Relaxed structures from a DFT study of one Ar atom in amorphous SiOₓ with x = 1.5 (modelled as Si44O66)

They can include metastable forms, forms that only their symmetry keeps from distorting, and reference structures, such as a clean host or a free molecule. Many lattices were held, and may come from another functional. Learned potentials proposed many of the starting structures, and made any amorphous part.

A cell of the film with one added Ar (1 Ar, 66 O and 44 Si atoms), relaxed in r2SCAN+rVV10:
111
Lattice="12.3259 -0.014 -0.1018 -0.0141 12.1169 -0.0918 -0.1019 -0.0921 11.9295" pbc="T T T"
Si 10.458 4.61 -0.067
O 10.606 8.187 -0.103
O 0.123 1.229 0.01
O 4.209 2.415 0.117
O 3.394 9.728 0.453
O 11.342 3.453 0.602
Si 3.3 3.653 0.646
Si 6.346 11.135 0.743
Si 8.684 5.615 1.069
Si 12.128 2.161 1.184
Si 8.497 10.309 1.165
O 8.84 1.996 1.378
Si 7.445 2.858 1.396
O 4.285 4.699 1.439
O 0.166 7.05 1.386
Si 5.702 7.516 1.36
Si 4.717 9.616 1.417
O 7.755 4.416 1.723
O 9.425 11.549 1.695
O 6.166 0.257 1.899
O 2.695 6.805 2.062
O 11.211 1.327 2.238
Si 1.647 3.252 2.227
O 8.877 6.74 2.244
Si 4.161 6.088 2.317
Si 9.638 0.946 2.351
Si 1.17 6.395 2.448
O 1.106 4.784 2.463
O 8.305 9.287 2.452
Si 7.684 7.792 2.635
Si 6.196 1.557 2.837
O 4.316 10.007 2.957
O 4.669 1.905 3.196
Ar 10.767 4.782 3.482
O 2.279 2.752 3.662
O 0.723 6.954 3.897
O 7.033 1.194 4.203
O 7.247 7.549 4.173
Si 3.748 2.579 4.337
O 2.265 9.019 4.258
Si 8.656 1.363 4.439
Si 3.663 9.802 4.41
Si 4.474 5.598 4.606
O 8.878 2.943 4.78
O 4.425 3.96 4.804
Si 1.407 7.882 5.041
O 3.337 11.211 5.113
Si 6.604 6.454 5.197
O 4.696 8.935 5.322
O 7.665 5.254 5.4
O 3.712 1.645 5.636
O 9.115 0.459 5.705
Si 8.604 4.05 5.942
O 0.272 8.618 5.949
Si 2.9 6.506 6.172
Si 3.575 0.208 6.34
O 10.056 4.692 6.34
O 6.358 7.307 6.578
Si 5.082 8.289 6.779
O 2.122 5.239 6.853
O 7.379 11.163 6.994
O 4.883 11.957 7.094
Si 8.607 0.114 7.206
O 10.955 7.096 7.203
O 2.3 0.341 7.348
O 3.789 7.415 7.254
Si 12.057 8.272 7.336
Si 10.694 5.543 7.563
O 1.337 2.84 7.726
O 5.454 9.473 7.802
Si 5.981 11.006 7.79
O 8.111 1.483 7.935
Si 7.662 3.058 7.853
O 6.019 3.158 7.911
Si 1.326 4.444 8.046
O 12.095 4.871 8.003
O 11.451 9.576 8.049
O 9.79 11.593 7.966
O 1.002 7.74 8.299
Si 2.156 1.596 8.373
O 3.661 2.115 8.673
O 9.598 5.513 8.742
Si 10.652 10.657 8.947
Si 4.87 3.139 9.068
O 4.213 4.623 9.246
O 6.29 11.469 9.305
Si 8.561 4.49 9.482
O 1.42 1.123 9.722
Si 2.728 5.013 9.828
Si 1.69 7.858 9.76
O 11.669 11.605 9.758
O 2.501 9.241 9.88
O 7.355 5.458 10.031
O 2.684 6.621 10.025
O 9.694 9.89 9.999
O 3.935 11.352 10.43
Si 5.471 11.899 10.648
Si 0.563 0.213 10.745
O 9.441 3.828 10.689
O 8.099 7.957 10.785
O 0.507 7.834 10.856
Si 2.812 10.351 11.014
Si 5.412 2.104 11.056
O 11.348 5.648 11.203
Si 7.39 6.549 11.245
O 2.514 4.297 11.279
Si 9.268 8.991 11.279
O 1.477 11.194 11.323
O 5.87 6.929 11.711
Si 11.78 7.121 11.741
O 6.746 2.675 11.808
